Simulation summary

Q: What does PBE+D3(BJ) give for BeO4S [F-43m]?
A: The CBM effective mass is 0.70 m0.

Q: What does DFT-PBEsol give for Ge2O8PbSi [Cmmm]?
A: The CBM effective mass is 0.19 m0.

Task: estimate the DFT-PBEsol result for YScInN3 [Imm2] (+1.8% shear strain between [001] and [100]).
Answer: CBM effective mass 0.38 m0

Task: estimate the DFT-PBE result for AlMg2NbS6 [R3].
Answer: CBM effective mass 0.76 m0

Task: estimate the DFT-PBEsol result for CrO4Ta [Cmcm].
Answer: CBM effective mass 0.84 m0

Q: What does rev-vdW-DF2 give for PbGeO2 [Cm] (on the lattice of SnGeO2)?
A: The CBM effective mass is 0.37 m0.

Task: estimate the DFT-PBEsol result for In6O12Te [R-3].
Answer: CBM effective mass 0.17 m0

Task: estimate the DFT-PBE result for BaCaIP [Pmm2].
Answer: CBM effective mass 0.35 m0

Task: estimate the DFT-PBEsol result for O6Pb2TiZr [P4/mmm] (at 4.5 GPa) (remark: doubtful).
Answer: CBM effective mass 0.72 m0

Task: estimate the DFT-PBEsol result for LuScGaN3 [I4mm].
Answer: CBM effective mass 0.23 m0

Task: estimate the DFT-PBEsol result for ZnCdGaAl3O8 [R3m] (-1.5% biaxial strain in the (0001) plane).
Answer: CBM effective mass 0.30 m0

Task: estimate the DFT-PBEsol result for AlCuSSe [Cc].
Answer: CBM effective mass 0.16 m0

Q: What does DFT (LDA) give for CdTe4Zn3 [P3m1] (-1.2% biaxial strain in the (0001) plane)?
A: The CBM effective mass is 0.07 m0.

Q: What does DFT-PBE give for S4SnTi [P3m1]?
A: The CBM effective mass is 0.87 m0.

Q: What does DFT-PBEsol give for Ge2Si3 [C2/m] (remark: doubtful)?
A: The CBM effective mass is 0.25 m0.

Q: What does DFT-r2SCAN give for CaCdMg2Se4 [Cm]?
A: The CBM effective mass is 0.22 m0.

Q: What does DFT-r2SCAN give for CdHgTe3Zn [Imm2] (+3% biaxial strain in the (001) plane)?
A: The CBM effective mass is 0.05 m0.

Task: estimate the mBJ result for SrPbZr2O6 [Pmm2].
Answer: CBM effective mass 0.82 m0

Task: estimate the DFT-PBEsol result for LiAgF4 [P21/c] (remark: doubtful).
Answer: CBM effective mass 3.41 m0

Q: What does DFT-PBE give for N8SiZr5 [I-4]?
A: The CBM effective mass is 2.27 m0.

Task: estimate the LAK result for Cd2N4SiSn [Pc] (on the lattice of Zn2SnSiN4).
Answer: CBM effective mass 0.24 m0

Task: estimate the GLLB-SC result for SSb2SeTe [R3m].
Answer: CBM effective mass 0.32 m0

Task: estimate the PBE+D3 result for H2KNaTe2 [Pm] (+3.6% uniaxial strain along [010]).
Answer: CBM effective mass 0.32 m0

Task: estimate the PW91 result for AlNbO6Sr2 [P4/mmm] (-3% biaxial strain in the (100) plane, other dimensions held) (remark: doubtful).
Answer: CBM effective mass 0.40 m0

Q: What does PBEsol+D3 give for C7Si6Sn [R3m] (-2.25% uniaxial strain along [0001], other dimensions held)?
A: The CBM effective mass is 0.39 m0.

Q: What does RPBE give for Al3Ga2InN6 [P3m1]?
A: The CBM effective mass is 0.23 m0.

Task: estimate the LDA+U result for BaHf2O6Sr [P4/mmm].
Answer: CBM effective mass 0.45 m0

Q: What does revPBE+D3(BJ) give for Br3HgK [R3c]?
A: The CBM effective mass is 0.36 m0.

Q: What does DFT-PBEsol give for ClF3Pb2 [R3m]?
A: The CBM effective mass is 0.81 m0.

Task: estimate the GLLB-SC result for tetragonal O2Zr (+2.25% shear strain between [110] and [001]).
Answer: CBM effective mass 1.03 m0

Task: estimate the DFT-r2SCAN result for Bi2GeSb2Te7 [P3m1] (+1.5% biaxial strain in the (0001) plane).
Answer: CBM effective mass 0.15 m0

Task: estimate the DFT-PBEsol result for a 2D form of MoSe4W (+1% biaxial strain in its plane).
Answer: CBM effective mass 0.42 m0